Computed values

formula & symmetry & case & theory & result \\
\hline
YZn6Ga2 & P4/mmm & - & optPBE-vdW & mean density of states in a window of roughly ±0.4 eV centred on E_F 0.256 states/eV per atom \\
TiMoAlN & P-3m1 & O_N defect (next to 6 Mo), sublattice concentration 1/8 & DFT-PBEsol & mean density of states in a window of roughly ±0.4 eV centred on E_F 0.553 states/eV per atom \\
Mg2FeCu7In2 & Cmm2 & close dopant pair & DFT-PBEsol & mean density of states in a window of roughly ±0.4 eV centred on E_F 0.508 states/eV per atom; spin polarisation near the Fermi level -16.05 %; net spin magnetic moment per cell 4.619 Bohr magnetons; maximum local spin moment 2.299 Bohr magnetons \\
AlB2-type hafnium diboride & - & F_B defect, sublattice concentration 1/16 & vdW-DF3-opt1 & mean density of states in a window of roughly ±0.4 eV centred on E_F 0.184 states/eV per atom \\
SrCuCrAs2 & I-4m2 & Ca_Sr defect, sublattice concentration 1/5 & DFT-PBEsol & mean density of states in a window of roughly ±0.4 eV centred on E_F 0.478 states/eV per atom; spin polarisation near the Fermi level 70.78 %; net spin magnetic moment per cell 14.79 Bohr magnetons; maximum local spin moment 2.804 Bohr magnetons \\
ordered PtSe1.5Te0.5 & P3m1 & neutral Se_Pt defect (site 3 of 4), calculated in a cell of 36 atoms & rVV10 & mean density of states in a window of roughly ±0.4 eV centred on E_F 0.335 states/eV per atom \\
BaPd4B & Pnma & - & AM05 & mean density of states in a window of roughly ±0.4 eV centred on E_F 0.294 states/eV per atom \\
Ti3Te2 & I4/mmm & neutral V_Te defect, calculated in a cell of 45 atoms & HSE12s & mean density of states in a window of roughly ±0.4 eV centred on E_F 0.612 states/eV per atom \\
CuZnCr4S8 & I-4m2 & - & DFT-HSE06 & mean density of states in a window of roughly ±0.4 eV centred on E_F 0.230 states/eV per atom; spin polarisation near the Fermi level 67.04 %; maximum local spin moment 2.963 Bohr magnetons \\
ScTi2Ir9 & P4/mmm & - & DFT (LDA) & mean density of states in a window of roughly ±0.4 eV centred on E_F 0.849 states/eV per atom \\
RuNi3InSi7 & P1 & close dopant pair & DFT-PBEsol & mean density of states in a window of roughly ±0.4 eV centred on E_F 0.291 states/eV per atom; energy of the pair relative to the two isolated defects -0.286 eV \\
Al5S8 & F-43m & - & DFT-PBEsol & mean density of states in a window of roughly ±0.4 eV centred on E_F 0.413 states/eV per atom \\
RhCu & P4/nmm & - & HSE12s & mean density of states in a window of roughly ±0.4 eV centred on E_F 0.537 states/eV per atom \\
Ta2Se8ICl & P1 & - & r2SCAN+rVV10 & mean density of states in a window of roughly ±0.4 eV centred on E_F 0.380 states/eV per atom \\
Be12Pd & I4/mmm & - & vdW-DF-cx & mean density of states in a window of roughly ±0.4 eV centred on E_F 0.162 states/eV per atom \\
iron dinitride (FeN2) & Pnnm & O_N defect, sublattice concentration 1/16 & DFT-r2SCAN & mean density of states in a window of roughly ±0.4 eV centred on E_F 0.625 states/eV per atom \\
1T-platinum diselenide & - & Zr_Pt defect, sublattice concentration 1/9 & GFN1-xTB (tight binding) & mean density of states in a window of roughly ±0.4 eV centred on E_F 0.316 states/eV per atom \\
ordered Hf0.875Ti0.125C & C2/m & - & MS-B86bl & mean density of states in a window of roughly ±0.4 eV centred on E_F 0.140 states/eV per atom \\
Hf3Co7Ni2 & C2/m & Ru substituting for Ni, 1 in 6 & DFT-r2SCAN & mean density of states in a window of roughly ±0.4 eV centred on E_F 0.904 states/eV per atom; spin polarisation near the Fermi level -48.40 % \\
NbW2Mo8 & C2/m & neutral C interstitial, 33-atom cell & DFT-r2SCAN & mean density of states in a window of roughly ±0.4 eV centred on E_F 0.549 states/eV per atom \\
Sc2Pt4AlSi3 & P-4m2 & - & r2SCAN+SOC & mean density of states in a window of roughly ±0.4 eV centred on E_F 0.475 states/eV per atom \\
SnReS4 & Pmma & - & r2SCAN+rVV10 & mean density of states in a window of roughly ±0.4 eV centred on E_F 0.363 states/eV per atom \\
Mg4Zn3 & R-3 & neutral B_i defect, calculated in a cell of 28 atoms & r2SCAN+rVV10 & mean density of states in a window of roughly ±0.4 eV centred on E_F 0.296 states/eV per atom \\
Sc6Te5 & C2/m & - & DFT-HSE06 & mean density of states in a window of roughly ±0.4 eV centred on E_F 0.689 states/eV per atom \\
Y5Au2Sb & I4/mcm & neutral V_Sb defect, calculated in a cell of 32 atoms & r2SCAN+D3(BJ) & mean density of states in a window of roughly ±0.4 eV centred on E_F 0.791 states/eV per atom \\
PtCoNiCu3 & Cm & - & DFT-PBEsol & mean density of states in a window of roughly ±0.4 eV centred on E_F 0.922 states/eV per atom; spin polarisation near the Fermi level -47.04 %; maximum local spin moment 1.593 Bohr magnetons; mixing energy relative to PtNi2Cu3 and PtCo2Cu3 in the Amm2 structure 5.829 meV atom⁻¹ \\
Hf5ZrTi2N4 & P1 & - & r2SCAN+D3(BJ) & mean density of states in a window of roughly ±0.4 eV centred on E_F 0.421 states/eV per atom \\
BaMgZn2Al2 & P-3m1 & In_Zn defect, sublattice concentration 1/8 & BEEF-vdW & mean density of states in a window of roughly ±0.4 eV centred on E_F 0.476 states/eV per atom \\
Rh5Co8Ni3 & P3m1 & - & DFT-r2SCAN & mean density of states in a window of roughly ±0.4 eV centred on E_F 0.937 states/eV per atom; spin polarisation near the Fermi level -42.41 %; maximum local spin moment 2.074 Bohr magnetons \\
MnFe6Ga6 & Immm & - & HSEsol & mean density of states in a window of roughly ±0.4 eV centred on E_F 0.288 states/eV per atom; spin polarisation near the Fermi level -42.53 %; maximum local spin moment 4.122 Bohr magnetons \\
Ta4Nb2C3 & P3m1 & neutral B_i defect, calculated in a cell of 36 atoms & DFT-HSE06 & mean density of states in a window of roughly ±0.4 eV centred on E_F 0.225 states/eV per atom \\
Ti2VAu & P4_2/mmc & neutral Vac_Ti defect, calculated in a cell of 32 atoms & DFT-r2SCAN & mean density of states in a window of roughly ±0.4 eV centred on E_F 0.899 states/eV per atom; spin polarisation near the Fermi level 4.33 %; net spin magnetic moment per cell 5.669 Bohr magnetons; maximum local spin moment 1.004 Bohr magnetons \\